Computed values

We ran HSE06@PBE on trigonal BeCd₃S₂Se₂ (P3m1) (ε_biax = +1% in the (112̄0) plane) and found that its calculated smallest direct gap is 1.676 eV. We ran DFT (PBE) on white tin (Sn) (ε_[110] = -1.6%, uniaxial) and found that its calculated band gap is 0.00 eV. When unstrained Sn (I41/amd) is measured, the band gap is 0 eV (a metal, no gap). We ran DFT (PBE) on cubic NiW₂ (Fm3̄m) and found that its formation energy is 0.78 eV/atom. We ran DFT (PBEsol) on trigonal Ga₂BP₃ (P3m1) and found that its calculated band gap is 0.74 eV.